Calculations on a neutral Hf vacancy in HfZrGe2 (R-3m) (52-atom cell, from the pure elements) with optB88-vdW (remark: doubtful: it includes the strain energy of another functional's geometry) yield a formation energy of 3.68 eV.

With WC, we obtain for a neutral vacant aluminum site in AlGaInAs3 (P3m1, No. 156) (24-atom cell, from the pure elements) (remark: doubtful: it includes the strain energy of another functional's geometry) a formation energy of 3.51 eV.

Calculations on a neutral vacant zinc site (site 5 of 5) in Zn5Hg3S7Se (P3m1, No. 156) (48-atom cell, from the pure elements) with optPBE-vdW (remark: doubtful: it includes the strain energy of another functional's geometry) yield a formation energy of 3.42 eV.

Calculations on neutral gallium on the antimony site in GaIn2PSb2 (I-4m2, No. 119) (30-atom cell, from the pure elements) with optB88-vdW (remark: doubtful: it includes the strain energy of another functional's geometry) yield a formation energy of 0.84 eV.

With PBEsol, we obtain for a neutral vacant bismuth site in Hf3B2Bi (P6_3/mmc, No. 194) (36-atom cell, from the pure elements) a formation energy of 2.17 eV.

With PET-OMat-S (machine-learned potential), we obtain for neutral palladium on the indium site in In2Pd9Y (P4/mmm, No. 123) (24-atom cell, from the pure elements) a formation energy of 1.84 eV.

Calculations on neutral silver on the magnesium site in AgPd2Mg (P4/mmm, No. 123) (32-atom cell, from the pure elements) with r2SCAN yield a formation energy of 1.55 eV.

With LDA, we obtain for a neutral K interstitial in KNaTeBr6 (P312) (27-atom cell, from the pure elements) (remark: doubtful: it includes the strain energy of another functional's geometry) a formation energy of -2.82 eV.

Calculations on neutral fluorine at an interstitial site in Ga6AsSb5 (C2, No. 5) (36-atom cell, from the pure elements) with LDA (remark: doubtful: it includes the strain energy of another functional's geometry) yield a formation energy of -2.33 eV.

With r2SCAN+D3(BJ)-ATM+SOC, we obtain for a neutral Cu vacancy (8-fold site) in TaCu3 (P4/mmm) (32-atom cell, Cu-rich) a formation energy of 1.10 eV.

Calculations on a neutral Tl vacancy in NaTlCdTe2 (C2/m) (30-atom cell, from the pure elements) with MACE-MPA-0 (machine-learned potential) yield a formation energy of 0.83 eV.

Calculations on neutral hydrogen at an interstitial site in PdF5 (C2/c, No. 15) (36-atom cell, Pd-rich) with r2SCAN+rVV10 yield a formation energy of -3.31 eV.